Calculated properties

compound; system; method; local moment μ(GeH2) (within atomic spheres, t = 14.8 fs) [μ_B]; local moment μ(GeH2) (within atomic spheres, t = 29.8 fs) [μ_B]; local moment μ(GeH2) (within atomic spheres, t = 50.8 fs) [μ_B]; local moment μ(GeH2) (within atomic spheres, t = 85.3 fs) [μ_B]; local moment μ(GeH2) (within atomic spheres, t = 154.3 fs) [μ_B]; local moment μ(GeH2) (within atomic spheres, t = 289.3 fs) [μ_B]
H-terminated Si0.5Ge0.5(100)-(2×1) (one H per dimer atom) after addition of 0.8 HF per nm²; recoil ejection of GeH2 from the surface, kick along the outward normal to the group GeH2 as a whole, which has 1 Ge-Si and 1 Ge-Ge bonds to the surface and whose Ge lies 1.38 Å below the highest atom, 1.22 nm² cell at 0 K, one trajectory after a recoil of 5.391 eV; r2SCAN molecular dynamics; 0.00; 0.00; 0.00; 0.00; 0.00; 0.00